Computed values

Si₃Ge₃N₈ (No. 6), -0.5% isotropic strain within the (001) plane
functional: PBE
a: 7.827 Å
b: 2.999 Å
lattice parameter c: 7.908 Å
ρ: 4.257 g/cm^3
average nearest-neighbor distance: 1.769 Å
minimum first-shell distance around Ge: 1.819 Å

yttrium aluminum oxide YAl₃O₆ (No. 12), +1.5% isotropic strain within the (001) plane
functional: PBE
a: 10.94 Å
b: 3.335 Å
lattice parameter c: 6.896 Å
ρ: 3.708 g/cm^3
average nearest-neighbor distance: 1.856 Å
minimum first-shell distance around Y: 2.242 Å

titanium tungsten oxide TiWO₅ (No. 31)
functional: PBEsol
a: 3.774 Å
b: 3.855 Å
lattice parameter c: 12.51 Å
ρ: 5.685 g/cm^3
average nearest-neighbor distance: 1.802 Å
minimum first-shell distance around W: 1.760 Å

Cd2STe (P3m1), +3% biaxial strain in the (0001) plane
functional: PBEsol
a: 4.477 Å
lattice parameter c: 6.960 Å
ρ: 5.285 g/cm^3
average nearest-neighbor distance: 2.621 Å
minimum first-shell distance around Te: 2.779 Å
longest Te–neighbour distance in the first coordination sphere: 2.822 Å